Computed values

r2SCAN+D3(BJ) run on Hf2TiSe5S (No. 8) finished: theoretical density = 6.450 g/cc, mean distance to the closest neighbouring atom = 2.563 angstrom, lattice constant a = 13.85 angstrom, unit-cell edge length b = 3.668 angstrom, unit cell dimension c = 8.796 angstrom, conventional unit cell angle β = 106.6 deg